crystal & system & functional & remark & result \\
\hline
reaction HfCpN* → Hf(Cp)* + N* on Hf/N-terminated HfN(100) & - & optB88-vdW//rev-vdW-DF2 & the same calculation in rev-vdW-DF2 missed its lab check & activation barrier from the adsorbed reactant 2.70 eV \\
dissociation of adsorbed H$_2$ into 2 adsorbed H atoms on Rh(211) at an O precoverage of 7.5 nm⁻² & slab area 1.07 × 10⁻¹⁴ cm² per cell & optB88-vdW//rev-vdW-DF2 & the same calculation in rev-vdW-DF2 missed its lab check on clean surfaces' barriers & activation barrier from the adsorbed reactant 0.05 eV; reverse activation barrier from the separately adsorbed products 0.31 eV; energy of the transition state less that on the clean surface, both relative to the gas 0.31 eV \\
reaction CH* → C* + H* on Si-terminated tetragonal WSi2(112) precovered with 4.8 Cl per nm² & slab area 1.24 × 10⁻¹⁴ cm² per cell & RPBE//rev-vdW-DF2 & the surface itself rearranges & activation barrier from the adsorbed reactant 1.87 eV; reverse activation barrier from the separately adsorbed products 0.61 eV; energy of the transition state less that on the clean surface, both relative to the gas 0.17 eV \\
SiHCl* → SiH* + Cl* on Co/Si-terminated CoSi$_2$(110) & - & RPBE//rev-vdW-DF2 & - & activation barrier from the adsorbed reactant 0.32 eV \\